Calculated properties

Task: estimate the HSE06 on r2SCAN geometries result for an O atom (bonded to 2 Ga and 1 Zn; 3.20 Å from the defect) at an O vacancy (charge 0; the missing O was bonded to 1 Ga and 2 Zn; nearest metals Ga at 1.5 Å, Zn at 1.6 Å, Zn at 1.8 Å, Zn at 2.9 Å and Zn at 3.8 Å) in gallium zinc oxide (amorphous, 1 Ga per 1 Zn) (remark: such values missed their lab check; a learned potential made the glass).
Answer: ¹⁷O QCC (C_Q) 5.26 MHz

Q: What does r2SCAN with semicore states give for an O atom (bonded to 3 In at 2.03 to 2.11 Å) in amorphous In-Ga-Zn-O (In:Ga:Zn = 3:1:1) (no defects, quench #8) (remark: such values missed their lab check; a learned potential made the glass)?
A: The ¹⁷O QCC (C_Q) is 5.23 MHz.

Q: What does ωB97M(2) with measured sublimation enthalpies and rev-vdW-DF2's formation energy of the solid give for the reaction 5 Ti(CH3CH(CH3)O)4(g) + 3 SiH4(g) → Ti5Si3(s) + 20 CH3C(CH3)O(g) + 16 H2(g) (remark: the same calculation in ωB97M-V missed its lab check)?
A: The ΔH(298 K) of reaction is 25.44 eV.

Task: estimate the harmonic transition-state theory on r2SCAN+rVV10//rev-vdW-DF2 result for the reaction Ir(C2H4)2(Cp)* → Ir(cyclo[CCHCHCHCH])(C2H4)2* + H* on Ir(111) precovered with 5.6 NH per nm² (1.61 nm² cell) (remark: the same calculation in rev-vdW-DF2 missed its lab check on clean surfaces' barriers; the layer rearranges into a lower form than its reference; counts from the reactant's rearranged layer; the search may have missed a lower arrangement of the layer; may be too fast, as any rise to the separated fragments isn't counted).
Answer: log10(k1/s⁻¹), forward step, T = 200 °C 8.5, log10(k1/s⁻¹), forward step, T = 300 °C 9.2 and log10(k1/s⁻¹), forward step, T = 400 °C 9.6

Q: What does PBEsol on HSE06 geometries give for interstitial H (charge +1; 5.2 Å into the GaN from the interface at the N face (000-1) of GaN; nearest its centre are H at 0.0 Å, N at 1.0 Å and Ga at 1.9 Å) in a stack of Si₃N₄ on polar-face GaN (remark: atoms' shifts narrowly missed their lab check; one small model of the interface)?
A: The defect-induced initial-state Ga 2p binding-energy shift averaged over 2 atoms 3.4 Å from the defect center is 0.39 eV.

Task: estimate the LAK on r2SCAN geometries result for an O atom (bonded to 4 In; to 3 In without the defect; 3.64 Å from the defect) at an O vacancy with one H 2.6 Å away (charge -1; as H on metal; the missing O was bonded to 4 In; the metals nearest to the vacant site are In at 1.8 Å, In at 2.1 Å, In at 2.3 Å, In at 3.0 Å and In at 3.9 Å) in amorphous In2O3 (remark: such values missed their lab check; a learned potential made the glass; it may ionize in a larger cell; metals trap two of the electrons, and in HSE06 such forms are almost never as stable as charge +1).
Answer: ¹⁷O QCC (C_Q) -2.80 MHz

Task: estimate the r2SCAN with half a core hole result for an O atom (neighbours In at 2.05 Å (which has 5 O), In at 2.07 Å (6 O), In at 2.12 Å (5 O)) in amorphous In-Ga-Zn-O (In:Ga:Zn = 10:1:1) (melt-quench model no. 5, without defects, 1 eV smearing, energy calibration from the experimental ZnO peak position) (remark: not checked against measurements; a learned potential made the glass).
Answer: maximum cross-section σ_max of the 1st of 2 O K-edge absorption peaks 1.12 Mb and O K-edge XAS intensity at the top of peak 2 of 2 (as a cross section) 0.76 Mb

Q: What does r2SCAN with HSE06 band edges give for a Cd atom occupying a Hf lattice site (Cd_{Hf}) in zircon-type HfSiO₄ (dopant-favourable growth limit, (Δμ_Cd, Δμ_Hf) = (-1.59, -9.37) eV with respect to the elements) (remark: not checked against measurements)?
A: The formation energy E_f of the defect with charge 0 for a Fermi level at the top of the valence band is 5.65 eV, the formation energy E_f of the defect with charge -2 for a Fermi level at the top of the valence band is 7.33 eV and the formation energy for EF in the middle of the band gap is 0.09 eV.

Task: estimate the PBEsol on rescaled r2SCAN geometries result for a free-standing 1.21 nm diameter [2-1-10] nanowire of MoP (space group P-6m2) (26 atoms per repeat, as Mo13P13) (remark: functionals differ widely on its moments; another spin state competes).
Answer: max. site magnetic moment 0.12 μ_B, minimum local magnetic moment (negative if antiparallel to the largest) -0.08 μ_B and sum of local magnetic moments per 26-atom cell 0.36 μ_B

Q: What does rev-vdW-DF2 give for the band of the Mo-O stretch of O bonded to Mo (one mode per cell) at the reacting site after the step MoO2Cl2 → MoOCl2* + O* on clean (111) surface of platinum (simulation cell of 1.1 nm²) (remark: such values missed their lab check in r2SCAN+rVV10; the product may have lower forms)?
A: The harmonic vibrational wavenumber ν̃ is 976 cm-1.

Task: estimate the PBEsol ΔSCF on HSE06 geometries result for an O atom (bonded to 1 H at 0.97 Å and 1 In at 2.09 Å with an angle of 106°; bonded to the added H; 2.6 Å into the amorphous InGa3Zn2O8 from the interface) at a Ga vacancy with added 3 H (charge 0; 2.5 Å into the amorphous InGa3Zn2O8 from the interface) in a stack of amorphous HfO2 on amorphous InGa3Zn2O8 (remark: atoms' shifts narrowly missed their lab check; one small model of the interface).
Answer: O 1s core-level shift with respect to the mean binding energy in the interior of a-InGa₃Zn₂O₈ without the defect 0.22 eV, initial-state component of the O 1s binding-energy shift, referenced to the average peak position inside the pristine a-InGa₃Zn₂O₈ -0.37 eV and final-state contribution to the O 1s core-level shift relative to the mean line inside defect-free amorphous InGa₃Zn₂O₈ 0.59 eV

Q: What does optB88-vdW//rev-vdW-DF2 give for AlH(CH₃)₂* dissociation into Al(CH₃)₂* and H* on Al-terminated Al₃Ti(110) with 6.4 preadsorbed I atoms per nm² (A = 1.4 nm²) (remark: the same calculation in rev-vdW-DF2 missed its lab check on clean surfaces' barriers; the layer has a lower arrangement that the search missed; the barrier may be far too high, as the path may not begin at the reactant's lowest pose; counts from the reactant's rearranged layer; the top may be too high, as its layer is in a higher form than the reactant's; any barrier to entering the layer is left out)?
A: The apparent activation energy relative to the gas-phase reactant is -0.61 eV.

Q: What does PBEsol on rescaled r2SCAN geometries give for a freestanding [100]-oriented nanowire, 0.75 nm in diameter, of Ru₂Al₃ (space group I4/mmm, tetragonal) (10-atom Al₆Ru₄ repeat unit, axial transport at 300 K) (remark: not checked against measurements; functionals differ widely on its moments)?
A: The ballistic conductance at -0.2 eV relative to the Fermi level is 5.18 G₀, the ballistic conductance at -0.1 eV relative to the Fermi level is 5.00 G₀, the ballistic conductance at +0.1 eV relative to the Fermi level is 5.99 G₀ and the ballistic conductance at +0.2 eV relative to the Fermi level is 5.61 G₀.

Q: What does DD-r2SCAN give for a Sr atom occupying a La lattice site (Sr_{La}) in hexagonal La₂O₃ (space group P3̄m1, trigonal) (spin magnetic moments of 1 and 0 μB in charge states 0 and -1, respectively) (remark: the same atoms are lower as another defect; the host also self-traps holes; from an extrapolated curve; such barriers missed their lab check, and real ones can be far lower)?
A: The classical h⁺ capture barrier (CCD curve crossing, q_initial = -1) is 0.00 eV and the Marcus barrier for hole capture in charge state -1 is 0.00 eV.

Q: What does optB88-vdW on rev-vdW-DF2 geometries give for an ordered monolayer of the sulfonic acid C6H6O3S (R-SO3H → RSO3* + ½ H2, R = phenyl) on (100) face of bare copper (coverage 5.26 molecules nm⁻², 2 per surface cell) (remark: not checked against measurements)?
A: The per-molecule reaction energy ΔEr (from the uncoated surface and gaseous reactant, ΔEr < 0 favorable) is -1.65 eV.

Task: estimate the HSE06-D3(BJ)//r2SCAN+rVV10 with a CCSD(T) cluster correction result for the etch step (*O)3SiF + HF(g) → (*O)2SiF2 + *OH (HF breaking the Si-O back bond; biaxially strained by -2%) on hydroxylated α-cristobalite SiO₂(101) (4.9 OH/nm², single silanols) (in-plane cell area of 1.57 nm²) (remark: not checked against measurements).
Answer: adsorption energy ΔE_ads of the unreacted species (more negative = more strongly bound) -0.62 eV and energy of the product state with respect to the non-interacting reactants 0.27 eV